DFT results

According to r2SCAN+rVV10, the rubidium cadmium arsenide RbCdAs (space group P63/mmc) has an energy of formation of -0.51 eV per atom.

According to DFT-HSE06, the potassium sodium titanium oxide K3Na5Ti4O12 (space group P1) has a calculated least direct gap of 5.50 eV.

At the DFT-r2SCAN level, the Th-Au-Al compound ThAu2Al2 (space group I4/mmm) shows a mean ε2 of the transitions between bands from 800 to 2500 nm of 26.7, a mean absorption of a small sphere in water from 700 to 1350 nm of 5.8 μm² per μm³ and a mean absorption of a small sphere in water from 400 to 700 nm of 17.7 μm² per μm³.

According to AMSET (r2SCAN's bands fitted to HSE06's, with spin-orbit coupling), Na3S3Sb (space group P213) has a Seebeck coefficient with 10¹⁹ holes per cm³ at 300 K by AMSET of 567 μV/K, a rate at which polar phonons scatter holes in the pure crystal at 300 K of 246.6 per ps and a share of polar phonons in the pure crystal's scattering of holes at 300 K of 90 %.